{"compound": "TiRuSi", "space_group": "No. 62", "system": "uniaxial [010] strain of +2%", "method": "r²SCAN+D3(BJ)", "remark": "doubtful: the average over energy may be far from the value at the Fermi level itself, and can even change the other way", "density of states N(E) averaged over approximately EF ± 0.4 eV [states/eV per atom]": 0.420}
{"compound": "WInO4", "space_group": "No. 164", "system": "ε_biax = -1% in the (10-10) plane", "method": "DFT-r2SCAN", "calculated lowest direct bandgap [eV]": 3.849}
{"compound": "Pb4HgSeTe4", "space_group": "No. 139", "method": "DFT-r2SCAN", "remark": "doubtful: the gap is so narrow that the bands may be inverted", "electron effective mass [m0]": 0.19}
{"compound": "VIr5", "space_group": "No. 65", "method": "DFT-PBEsol", "density of states N(E) averaged over approximately EF ± 0.2 eV [states/eV per atom]": 0.660}
{"compound": "Mn3Fe3Co2Ni2", "space_group": "No. 99", "system": "ε_biax = -1.5% in the (001) plane", "method": "MEAM (force field)", "ΔE vs. the undeformed cell [meV/atom]": 3.385, "mean in-plane stress σ∥ (positive = tensile) [GPa]": -3.226}
{"compound": "Cu2MnHfS4", "space_group": "No. 121", "method": "r²SCAN+rVV10", "orientationally averaged effective hole mass (harmonic average) [m0]": 1.480, "maximum site-projected spin moment [μB]": 4.334}
{"compound": "strontium titanium oxide", "space_group": "No. 87", "system": "ε_biax = +2% in the (001) plane", "method": "DFT-PBEsol", "relative change in the (001) interplanar spacing [%]": -0.968}
{"compound": "RuPtAl", "space_group": "No. 63", "method": "WC", "density of states N(E) averaged over approximately EF ± 0.2 eV [states/eV per atom]": 0.854}